First-principles data

- unmodified copper (111), ordered monolayer of the phosphonic acid C4H11O3P (R-PO(OH)2 → RPO3H* + ½ H2, R = butyl), 4.55 molecules per nm², 1 per cell: r2SCAN+rVV10 on rev-vdW-DF2 geometries (remark: this kind of calculation missed its lab check; such changes were mostly too negative) ΔΦ -1.21 eV